Simulation summary

P63mc InN(11-20) on Fm-3m NiO(100)
functional: r²SCAN+rVV10 with HSE06 band edges
hole barrier from InN into NiO: 0.303 eV
electron barrier from NiO into InN: -3.64 eV

ZrSe2/MoxW1−xS2 (x = 0.5) heterobilayer
functional: r²SCAN+rVV10 with HSE06 band edges
electron barrier from Mo0.5W0.5S2 into ZrSe2: -0.896 eV

hexagonal MoN (space group P63/mmc), (20-21) surface
functional: DFT (r2SCAN)
surface energy γ: 2.20 J m-2

film of rhombohedral ZnSnF6(01-12) on hexagonal AlN(11-20)
functional: r²SCAN+rVV10 with HSE06 band edges
hole barrier from ZnSnF6 into AlN: -2.09 eV
electron barrier from AlN into ZnSnF6: -1.40 eV

a-SiO2/a-HfO2 (oxide layer: 50% B + 50% Ge)
functional: DFT (r2SCAN)
remark: a learned potential made the glass
V_t shift: -0.137 V
change in thickness on adding the layer: 2.54 angstrom
excess energy per cation over the crystalline oxide: 0.217 eV

film of monoclinic In6S7(100) on tetragonal AlInP2(100) [zincblende (110)]
functional: r²SCAN+rVV10 with HSE06 band edges
hole barrier from In6S7 into AlInP2: 1.14 eV
electron barrier from AlInP2 into In6S7: -0.344 eV

a-SiO2/a-HfO2 (oxide layer: 75% Dy + 25% Ho)
functional: DFT (r2SCAN)
remark: a learned potential made the glass
V_t shift: -0.442 V
change in thickness on adding the layer: 2.50 angstrom
excess energy per cation over the crystalline oxide: -0.047 eV

R-3m RbLaSe2(11-20) on P63/mmc MoTe2(0001)
functional: r²SCAN+rVV10 with HSE06 band edges
hole barrier from RbLaSe2 into MoTe2: -0.135 eV
electron barrier from MoTe2 into RbLaSe2: 1.53 eV

film of cubic SrSe(100) on cubic antiperovskite Na3OCl(100)
functional: r²SCAN+rVV10 with HSE06 band edges
hole barrier from SrSe into Na3OCl: 0.857 eV
electron barrier from Na3OCl into SrSe: 0.136 eV

I4/mcm W5Si3(110) on Pbam Bi2Al4O9(100), fit 2
functional: r²SCAN+rVV10 with HSE06 band edges
remark: this method failed a lab check: a barrier's change between two metals on one substrate
Schottky barrier Φ_n: 0.711 eV
Schottky barrier Φ_p: 3.15 eV

β-SiB3(110) covered by GdFeO3-type SrRuO3(010)
functional: r²SCAN+rVV10
shortest interatomic distance across the interface: 1.38 angstrom
interfacial dipole: 0.340 eV

tetragonal CdAs2(100) covered by hexagonal Cd(0001)
functional: r²SCAN+rVV10
shortest interatomic distance across the interface: 2.71 angstrom
interfacial dipole: 0.357 eV

t-ZrO2(001) covered by sillenite-type Bi12SiO20(100), fit 2
functional: r²SCAN+rVV10
work of separation (WoS): 1.28 J m-2
shortest interatomic distance across the interface: 2.14 angstrom
interfacial dipole: -1.25 eV

rhombohedral Ga2O3(01-12) covered by cubic ZrN(100)
functional: r²SCAN+rVV10
remark: this method failed a lab check: work of separation
work of separation (WoS): 1.57 J m-2

CaSnF4 (space group P4/mmm)
functional: DFT (r2SCAN)
magnetization M: 0.00 μ_B/atom

orthorhombic BiTi8O7(010) covered by face-centered cubic Al(100)
functional: r²SCAN+rVV10
work of separation (WoS): 1.51 J m-2
shortest interatomic distance across the interface: 2.76 angstrom
contact potential difference V_CPD: 1.20 eV

orthorhombic Fe5CoGa2 (space group Pbam)
functional: DFT (r2SCAN)
crystallographic density D_x: 8.21 g cm⁻³
energy relative to competing phases: 24 meV/atom
cohesive energy: 4.35 eV atom⁻¹
total density of states (TDOS) at E_F: 0.37 per eV per atom

WSe2 on WSTe
functional: r²SCAN+rVV10 with HSE06 band edges
remark: this method failed a lab check: barrier for holes
hole barrier from WSTe into WSe2: 0.569 eV

tetragonal Ta2Si(101)/ilmenite-type CaSnO3(01-12) Schottky contact
functional: r²SCAN+rVV10 with HSE06 band edges
remark: this method failed a lab check: a barrier's change between two metals on one substrate
Schottky barrier Φ_n: 0.650 eV
Schottky barrier Φ_p: 4.15 eV

tetragonal ZnSnAs2(100) covered by orthorhombic V3B4(001)
functional: r²SCAN+rVV10
remark: this method failed a lab check: work of separation
work of separation (WoS): 2.88 J m-2

film of cubic C(110) on cubic InP(110)
functional: r²SCAN+rVV10 with HSE06 band edges
hole barrier from C into InP: 0.160 eV
electron barrier from InP into C: 4.08 eV

tetragonal CrSi2 (space group I4/mmm)
functional: DFT (r2SCAN)
magnetization M: 0.00 μ_B/atom

film of tetragonal SrS2(100) on orthorhombic K2S3(110)
functional: r²SCAN+rVV10 with HSE06 band edges
hole barrier from SrS2 into K2S3: 0.539 eV
electron barrier from K2S3 into SrS2: 0.547 eV

columbite-type CaNb2O6(100) covered by 3C-Ag(111)
functional: r²SCAN+rVV10
shortest interatomic distance across the interface: 2.94 angstrom
interfacial dipole: 1.91 eV

I4/mmm Mn2Au(001) on R-3m MgAl2Se4(0001), fit 2
functional: r²SCAN+rVV10 with HSE06 band edges
remark: this method failed a lab check: a barrier's change between two metals on one substrate
Schottky barrier Φ_n: 0.0638 eV
Schottky barrier Φ_p: 1.89 eV

tetragonal AgAlTe2 (space group I-42d), (211) surface
functional: DFT (r2SCAN)
surface energy γ: 0.42 J m-2

BiNb on an a-ZrO2 substrate
functional: r²SCAN with HSE06 band edges
remark: a learned potential made the glass; doubtful
Schottky barrier Φ_p: 3.55 eV

cubic HfW2(100) covered by monoclinic Pd7Se2(10-1)
functional: r²SCAN+rVV10
work of separation (WoS): 4.86 J m-2
shortest interatomic distance across the interface: 2.58 angstrom
contact potential difference V_CPD: 1.11 eV

hexagonal MoC(10-11)/rhombohedral CaGa2As2(10-14) Schottky contact
functional: r²SCAN+rVV10 with HSE06 band edges
remark: this method failed a lab check: a barrier's change between two metals on one substrate
Schottky barrier Φ_n: 0.697 eV
Schottky barrier Φ_p: -0.294 eV

WS2/GeH heterobilayer
functional: r²SCAN+rVV10
adhesion energy: 10.1 meV/Å^2
interlayer distance: 2.66 angstrom
interfacial dipole: 0.000995 eV

hexagonal CdSe(10-10) covered by tetragonal Zr2Si(211)
functional: r²SCAN+rVV10
shortest interatomic distance across the interface: 2.63 angstrom
interfacial dipole: -0.410 eV

NaCl-type TbAs(100)/cubic BaO(100) Schottky contact
functional: r²SCAN+rVV10 with HSE06 band edges
remark: this method failed a lab check: a barrier's change between two metals on one substrate; 4f levels left out
Schottky barrier Φ_n: 1.28 eV
Schottky barrier Φ_p: 1.95 eV